First-principles data

Hf2 N6 Ti3 V1 (No. 8) was studied in DFT-r2SCAN, where its N(E) within ~0.4 eV of EF equals 0.388 states/eV per atom. ThB12 (Fm-3m) (+2.4% biaxial strain in the (111) plane, other dimensions held) was studied in DFT-PBEsol, where its N(E) within ~0.4 eV of EF equals 0.134 states/eV per atom, its total energy per atom referenced to zero strain equals 17.93 meV atom⁻¹ and its average in-plane stress (σxx + σyy)/2 (tensile > 0) equals 13.80 GPa. YScTa2Ga4As4 (C222) (+2% uniaxial strain along [100]) was studied in DFT-PBEsol, where its N(E) within ~0.4 eV of EF equals 0.440 states/eV per atom, its total energy per atom referenced to zero strain equals 3.975 meV atom⁻¹ and its uniaxial stress σ (positive in tension) equals 3.493 GPa. C3 N3 Nb2 Zr4 (No. 164) (P-3m1 ordered phase, 17% dissimilar pairs) was studied in WC, where its N(E) within ~0.4 eV of EF equals 0.281 states/eV per atom.